Calculated properties

amorphous SiO2 surface bearing 4.1 OH groups per nm², reaction O-H* + RuO4 → O-RuO3(OH)*, 10 Pa gas pressure, 1.45 nm² cell by transition-state theory on ωB97M-V//r2SCAN+rVV10 (remark: r2SCAN+rVV10 missed its lab check on sticking probabilities; its electronic state is in doubt; one patch of a glass that a learned potential made; the slab has a lower form) → Arrhenius activation energy of the surface reaction starting from the adsorbed state at 250 °C 1.44 eV, lg(k/s⁻¹) for the reaction starting from the adsorbed state, 250 °C -2.8, log10 of the back-reaction rate constant in s⁻¹ at 250 °C 10.5, log10 of forward reaction events per site per second at 250 °C, disregarding the reverse reaction -8.9